Simulation summary

thallium copper tin oxide (Tl2Cu3SnO6) (P-3m1, no. 164) by r2SCAN+U+rVV10 → shear modulus 33 GPa, Young's modulus 82 GPa
CsNb5O13 (P21/m) by r2SCAN meta-GGA → calculated smallest valence-to-conduction band separation at the same k-point 2.70 eV
CsYTe4 (I4/mcm), (114) surface by r2SCAN+rVV10 (remark: may be polar) → surface energy σ 0.5 J/m2
barium indium oxide (Ba3In2O6) (I4/mmm, no. 139), (001) face, slab: large by the study of adsorption in HSE06 (starting from r2SCAN's structures) → energy of adsorption of CO from the Heyd–Scuseria–Ernzerhof (HSE06) functional -0.61 eV
T′-Pr2CuO4 (I4/mmm, no. 139) by r2SCAN+U+rVV10 → shear modulus 69 GPa, Young's modulus 180 GPa
zinc hafnium tantalum oxide (ZnHfTa2O8) (C2/c, no. 15) by r2SCAN meta-GGA → shear modulus 72 GPa, Young's modulus 189 GPa
hafnium titanium vanadium nitride (Hf2Ti7VN10) (Pm, no. 6) by r2SCAN meta-GGA → cell volume per atom 10 Å3/atom
Cs2GeCl4 (Pnma, no. 62), non-spin-polarized by r2SCAN+rVV10 → crystal density 3.39 g/cm3, energy of cohesion 3.35 eV per atom